Calculated properties

Compound	Space group	Case	Method	Remark	Result
Re2S3Se	No. 156	-	r²SCAN+rVV10	doubtful: it includes the strain energy of another functional's geometry	energy of formation -0.31 eV per atom
defect chalcopyrite zinc indium telluride	-	pressurized to 6 GPa	r2SCAN	-	mean electron mass 0.35 electron masses
SnSi7Ge8	Pm	+2% biaxial strain in the (100) plane	GFN1-xTB (tight binding)	-	theoretical smallest direct gap 0.218 eV
In4AsN3	No. 215	under uniaxial strain of +1.5% in the [111] direction	PET-MAD-S 1.6 (machine-learned potential)	-	lowest optical phonon at the zone centre (negative if imaginary) 90.01 cm⁻¹
FePd2Pt	No. 47	-	LAK	-	theoretical band gap 0.00 eV
YInAlN3	C2/m	-	PBEsol	-	volume 11.7 Å³ per atom
Sn6S5Se	No. 38	pressurized to 2 GPa	PET-OMAD-S (machine-learned potential)	-	volume 22.4 Å³ per atom
LaYSc2O6	Cm	+2% biaxial strain in the (001) plane	LDA	-	volume 12.9 Å³ per atom